InGaZnO$_4$ with an amorphous structure, O atom (bonded to 1 In and 2 Zn; 3.48 Å from the defect) at an O vacancy (charge 0; the missing O was bonded to 2 In and 2 Zn; nearest metals In at 1.7 Å, Zn at 1.8 Å, In at 2.4 Å, Ga at 3.0 Å and Zn at 3.5 Å) by HSE06 on r²SCAN geometries (remark: such values missed their lab check; a learned potential made the glass; includes a lasting rearrangement of the glass) -> ¹⁷O NMR quadrupolar coupling parameter C_Q 4.69 MHz